Computed values

When tetragonal barium zinc hydride Ba₂ZnH₆ [I4/mmm] is calculated with DFT-PBEsol (remark: without LO-TO splitting), the highest-frequency Γ mode without LO–TO splitting is 1375 cm⁻¹.
When monoclinic Sn₄S₇Se [Cm] (-1% [001] uniaxial strain) is calculated with PBE+D3(BJ), the largest Se–ligand distance in the first coordination shell is 2.694 Å and the ⟨ε⊥⟩ is 0.279 %.